gaseous Hf(OMe)4(NCMe) (name: (acetonitrile)tetramethoxohafnium) was studied in B2GP-PLYP-D3(BJ)//ωB97X-D3(BJ) (remark: not checked against measurements), where its vertical ionization energy equals 8.93 eV, its adiabatic ionization energy equals 7.93 eV, its adiabatic electron affinity equals 0.20 eV and its anion vertical detachment energy equals 2.02 eV.

Within CCSD(T)//ωB97X-D3(BJ), gaseous AlMe2(OH2) (name: aquadimethylaluminium) (remark: not checked against measurements) is found to have a vertical ionization energy of 6.09 eV, an adiabatic ionization energy of 4.97 eV, an adiabatic electron affinity (the anion is in loosely held pieces) of 0.86 eV and an anion vertical detachment energy (the anion is in loosely held pieces) of 1.62 eV.

gaseous SnCl2(AsH3) (name: (arsine)dichlorotin) was studied in CCSD(T)//ωB97X-D3(BJ) (remark: not checked against measurements), where its vertical ionization energy equals 9.29 eV, its adiabatic ionization energy equals 8.80 eV, its vertical electron affinity equals 0.42 eV, its adiabatic electron affinity (the anion is in loosely held pieces) equals 1.42 eV and its anion vertical detachment energy (the anion is in loosely held pieces) equals 1.83 eV.

Within PBE0-D3(BJ)//ωB97X-D3(BJ), gaseous PtBr3 (name: platinum tribromide) (remark: not checked against measurements) is found to have a vertical ionization energy of 9.51 eV, an adiabatic ionization energy of 9.65 eV, a vertical electron affinity of 3.76 eV, an adiabatic electron affinity of 3.90 eV and an anion vertical detachment energy of 3.97 eV.

gaseous InMe2 (name: dimethylindium) was studied in CCSD(T)//ωB97X-D3(BJ) (remark: not checked against measurements), where its vertical ionization energy equals 6.79 eV, its adiabatic ionization energy equals 5.85 eV, its vertical electron affinity equals 0.89 eV, its adiabatic electron affinity equals 1.32 eV and its anion vertical detachment energy equals 1.54 eV.

Within CCSD(T)//ωB97X-D3(BJ), gaseous AgCl(PH3) (name: chloro(phosphine)silver) (remark: not checked against measurements) is found to have a vertical ionization energy of 9.45 eV, an adiabatic ionization energy of 9.37 eV, a vertical electron affinity of 0.27 eV, an adiabatic electron affinity of 0.32 eV and an anion vertical detachment energy of 1.01 eV.

gaseous Ni(PF3)2 (name: bis(trifluorophosphine)nickel) was studied in r2SCAN-D4//ωB97X-D3(BJ) (remark: not checked against measurements; the double hybrid and the other functionals disagree), where its vertical ionization energy equals 8.50 eV, its adiabatic ionization energy equals 7.85 eV, its adiabatic electron affinity equals 1.18 eV and its anion vertical detachment energy equals 1.37 eV.

gaseous RuO2I2 (name: diiododioxoruthenium) was studied in CCSD(T)//ωB97X-D3(BJ) (remark: not checked against measurements), where its vertical ionization energy equals 9.46 eV, its adiabatic ionization energy (the cation is rearranged) equals 9.24 eV and its adiabatic electron affinity equals 3.12 eV.